DFT results

1. HfGeO$_{4}$ (space group I4$_{1}$/a), neutral hafnium-on-germanium antisite defect, 24-atom cell: RPBE theoretical widest band gap in the vicinity of the Fermi level 4.265 eV, theoretical highest occupied to lowest unoccupied eigenvalue gap 4.265 eV
2. SrAg$_{4}$PbO$_{4}$ (space group C2), nitrogen on the oxygen site (3-fold site), 1 in 12: HSE06@PBE (remark: doubtful) theoretical widest band gap in the vicinity of the Fermi level 1.344 eV
3. Li$_{4}$Co$_{3}$OF$_{8}$ (space group Cm): r2SCAN theoretical widest band gap in the vicinity of the Fermi level 1.320 eV, theoretical highest occupied to lowest unoccupied eigenvalue gap 1.320 eV
4. NbS$_{2}$I$_{2}$, ultrathin sheet: HSE06@PBE theoretical widest band gap in the vicinity of the Fermi level 2.372 eV, theoretical highest occupied to lowest unoccupied eigenvalue gap 2.372 eV